DFT results

Task: estimate the transition-state theory on rev-vdW-DF2//r2SCAN+rVV10 result for the reaction BuCCH → C6H9* + H* (by C-H scission, opening one of the surface's Si-O bonds; BuCCH = 1-hexyne) on methylated amorphous SiO2 (a model of SiOCH), with 2.8 Si-CH3 and 1.4 OH per nm² (1.45 nm² cell, gas at 10 Pa) (remark: this method missed its lab check on sticking probabilities; one patch of a glass that a learned potential made; the product can fall back, so it assumes a further step that takes 1 s; the slab may have a lower form; with estimated vibrations).
Answer: log10(net TOF / s⁻¹) at 150 °C, without competing reactions -19.8, log10(net TOF / s⁻¹) at 250 °C, without competing reactions -16.2, log10(net TOF / s⁻¹) at 350 °C, without competing reactions -13.8 and log10(net TOF / s⁻¹) at 450 °C, without competing reactions -13.2

Task: estimate the transition-state theory on rev-vdW-DF2//r2SCAN+rVV10 result for the reaction HfCl4 → HfCl3* + Cl* at a full inhibitor layer of aniline (bound by aniline → C6H6N* + H*; 4.5 per nm²) on bare C54 TiSi2(001) surface (lateral cell area 1.57 nm², under 10 Pa of gas) (remark: not checked against measurements; from a constrained structure, not a true saddle; the inhibitors move aside, over an unknown barrier; the product can fall back, so it assumes a further step that takes 1 s; the slab has a lower form; the top may be a constrained point on the way into the layer; with estimated vibrations).
Answer: log10(net TOF / s⁻¹) at 150 °C, without competing reactions -32.9, log10(net TOF / s⁻¹) at 250 °C, without competing reactions -29.3 and log10(net TOF / s⁻¹) at 350 °C, without competing reactions -26.8

Task: estimate the transition-state theory on optB88-vdW//r2SCAN+rVV10 result for the reaction [C4H9S]* + Hf(NMe2)4 → NMe2* + [C4H9S]Hf(NMe2)3 (Hf(NMe2)4 = tetrakis(dimethylamido)hafnium) at a full inhibitor layer of butanethiol (bound by BuSH → C4H9S* + ½ H2; 5.6 per nm²) on bare TiN(100) surface (lateral cell area 1.78 nm², under 10 Pa of gas) (remark: not checked against measurements; from a constrained structure, not a true saddle; its electronic state is in doubt; the final products' energy is unknown; the reference layer relaxed to a lower form; with estimated vibrations).
Answer: log10(net TOF / s⁻¹) at 150 °C, without competing reactions -83.1, log10(net TOF / s⁻¹) at 250 °C, without competing reactions -68.7 and log10(net TOF / s⁻¹) at 350 °C, without competing reactions -58.8

Task: estimate the transition-state theory on rev-vdW-DF2//r2SCAN+rVV10 result for the reaction [C4H9S]* + Ru(dmbd)(CO)3 → [C4H9S]Ru(dmbd)(CO)2* + CO (Ru(dmbd)(CO)3 = tricarbonyl(2,3-dimethylbutadiene)ruthenium) at a full inhibitor layer of butanethiol (bound by BuSH → C4H9S* + ½ H2; 6.1 per nm²) on clean (111) surface of copper (lateral cell area 1.48 nm², under 10 Pa of gas) (remark: not checked against measurements; from a constrained structure, not a true saddle; the final products' energy is unknown; with estimated vibrations).
Answer: log10(net TOF / s⁻¹) at 150 °C, without competing reactions -92.5, log10(net TOF / s⁻¹) at 250 °C, without competing reactions -75.5 and log10(net TOF / s⁻¹) at 350 °C, without competing reactions -63.9

Task: estimate the transition-state theory on rev-vdW-DF2//r2SCAN+rVV10 result for the reaction HfCp(NMe2)3 → C11H22HfN3* + H* (by C-H scission; HfCp(NMe2)3 = (cyclopentadienyl)tris(dimethylamido)hafnium) at a full inhibitor layer of bis(dimethylamino)dimethylsilane (bound by SiMe2(NMe2)2 → SiC6H17N2* + ½ H2; 1.9 per nm²) on clean (0001) surface of ruthenium (lateral cell area 1.57 nm², under 10 Pa of gas) (remark: not checked against measurements; an unconfirmed saddle; assumes that the H is carried off; the inhibitors move aside, over an unknown barrier; with estimated vibrations).
Answer: log10(net TOF / s⁻¹) at 150 °C, without competing reactions -12.1, log10(net TOF / s⁻¹) at 250 °C, without competing reactions -11.1 and log10(net TOF / s⁻¹) at 350 °C, without competing reactions -10.4

Task: estimate the transition-state theory on r2SCAN+rVV10 result for the reaction Mo(CO)6 → Mo(CO)5* + CO at a full inhibitor layer of 1-octanethiol (bound by OctSH + OH* → C8H17S* + H2O; 4.5 per nm²) on amorphous Al2O3 with 7.2×10¹⁴ OH/cm² (lateral cell area 1.11 nm², under 10 Pa of gas) (remark: not checked against measurements; from a constrained structure, not a true saddle; one patch of a glass that a learned potential made; the final products' energy is unknown; the slab has a lower form; with estimated vibrations).
Answer: log10(net TOF / s⁻¹) at 150 °C, without competing reactions -47.6, log10(net TOF / s⁻¹) at 250 °C, without competing reactions -38.6 and log10(net TOF / s⁻¹) at 350 °C, without competing reactions -32.4

Task: estimate the transition-state theory on ωB97M-V//r2SCAN+rVV10 result for the reaction N-H* + Hf(MeCp)2Me2 → N-Hf(MeCp)Me2* + MeCpH (Hf(MeCp)2Me2 = dimethylbis(methylcyclopentadienyl)hafnium) on amorphous Si3N4 with 4.3 NH2 and 4.3 NH per nm² (2.33 nm² cell, gas at 10 Pa) (remark: r2SCAN+rVV10 missed its lab check on sticking probabilities; its edge-sharing tetrahedra may be unusually reactive; one patch of a glass that a learned potential made; the slab has a lower form; with estimated vibrations).
Answer: log10(net TOF / s⁻¹) at 150 °C, without competing reactions -15.6, log10(net TOF / s⁻¹) at 250 °C, without competing reactions -13.2, log10(net TOF / s⁻¹) at 350 °C, without competing reactions -11.6 and log10(net TOF / s⁻¹) at 450 °C, without competing reactions -10.4

Q: What does transition-state theory on rev-vdW-DF2//r2SCAN+rVV10 give for the reaction [CH3O3S]* + Mo(CO)6 → [CH3O3S]Mo(CO)5* + CO at a full inhibitor layer of methanesulfonic acid (bound by MeSO3H → CH3SO3* + ½ H2; 6.1 per nm²), less one molecule per cell, on clean (110) surface of tungsten (lateral cell area 1.48 nm², under 10 Pa of gas) (remark: not checked against measurements; with estimated vibrations)?
A: The log10(net TOF / s⁻¹) at 150 °C, without competing reactions is -15.3, the log10(net TOF / s⁻¹) at 250 °C, without competing reactions is -12.9 and the log10(net TOF / s⁻¹) at 350 °C, without competing reactions is -11.2.

Q: What does transition-state theory on optB88-vdW//r2SCAN+rVV10 give for the reaction O-H* + Hf(NMe2)4 → O-Hf(NMe2)3* + HNMe2 (Hf(NMe2)4 = tetrakis(dimethylamido)hafnium) at a full inhibitor layer of (dimethylamino)trimethylsilane (bound by SiMe3(NMe2) + H* → SiC3H9* + C2H7N; 3.9 per nm²), less one molecule per cell, on amorphous Ta2O5 with 4.7×10¹⁴ OH/cm² (lateral cell area 1.27 nm², under 10 Pa of gas) (remark: not checked against measurements; an unconfirmed saddle; one patch of a glass that a learned potential made; the slab has a lower form; with estimated vibrations)?
A: The log10(net TOF / s⁻¹) at 150 °C, without competing reactions is 0.7, the log10(net TOF / s⁻¹) at 250 °C, without competing reactions is -0.5 and the log10(net TOF / s⁻¹) at 350 °C, without competing reactions is -1.3.

Task: estimate the transition-state theory on HSE06-D3(BJ)//r2SCAN+rVV10 result for the reaction OH* + PhCOOH → C7H5O2* + H2O (PhCOOH = benzoic acid) on amorphous HfO2 with 6.7 OH per nm² (1.19 nm² cell, gas at 10 Pa) (remark: r2SCAN+rVV10 missed its lab check on sticking probabilities; no saddle was found; one patch of a glass that a learned potential made; other bonds change too; the product can fall back, so it assumes a further step that takes 1 s; with estimated vibrations).
Answer: log10(net TOF / s⁻¹) at 150 °C, without competing reactions -1.4, log10(net TOF / s⁻¹) at 250 °C, without competing reactions -0.8, log10(net TOF / s⁻¹) at 350 °C, without competing reactions 1.3 and log10(net TOF / s⁻¹) at 450 °C, without competing reactions 1.5

Task: estimate the transition-state theory on ωB97M-V//r2SCAN+rVV10 result for the reaction [C4H9S]* + MoO2Cl2 → Cl* + [C4H9S]MoO2Cl at a full inhibitor layer of butanethiol (bound by BuSH + OH* → C4H9S* + H2O; 4.1 per nm²), less one molecule per cell, on amorphous WO3 with an OH density of 4.1 nm⁻², as a model of native W oxide (lateral cell area 1.46 nm², under 10 Pa of gas) (remark: not checked against measurements; from a constrained structure, not a true saddle; in the adsorbed product the ligand only bridges to the surface; one patch of a glass that a learned potential made; other bonds change too; the separated products may be too high; with estimated vibrations).
Answer: log10(net TOF / s⁻¹) at 250 °C, without competing reactions -1.5, log10(net TOF / s⁻¹) at 400 °C, without competing reactions -1.4 and log10(net TOF / s⁻¹) at 550 °C, without competing reactions -1.2

Task: estimate the transition-state theory on optB88-vdW//r2SCAN+rVV10 result for the reaction MoO2Cl2 → MoOCl2(H)* + O* (in which the surface's Si-Si bond parts, with what it took from the surface in brackets) on Si(100)-(2×1):OH,H (one pair per dimer, OH confined to one side of the dimer row) (lateral cell area 1.18 nm², under 10 Pa of gas) (remark: r2SCAN+rVV10 missed its lab check on sticking probabilities; other bonds change too; with estimated vibrations).
Answer: log10(net TOF / s⁻¹) at 150 °C, without competing reactions -4.5, log10(net TOF / s⁻¹) at 250 °C, without competing reactions -3.9, log10(net TOF / s⁻¹) at 350 °C, without competing reactions -3.4 and log10(net TOF / s⁻¹) at 450 °C, without competing reactions -3.1

Task: estimate the transition-state theory on r2SCAN+rVV10 result for the reaction O-H* + Hf(NMe2)4 → O-Hf(NMe2)3* + HNMe2 (Hf(NMe2)4 = tetrakis(dimethylamido)hafnium) at a full inhibitor layer of 3-hexyne (bound by hexyne + H* → C6H11*; 2.7 per nm²) on amorphous TiO2 with 4.1×10¹⁴ OH/cm² (lateral cell area 1.46 nm², under 10 Pa of gas) (remark: not checked against measurements; an unconfirmed saddle; one patch of a glass that a learned potential made; with estimated vibrations).
Answer: log10(net TOF / s⁻¹) at 150 °C, without competing reactions -8.7, log10(net TOF / s⁻¹) at 250 °C, without competing reactions -8.3 and log10(net TOF / s⁻¹) at 350 °C, without competing reactions -8.0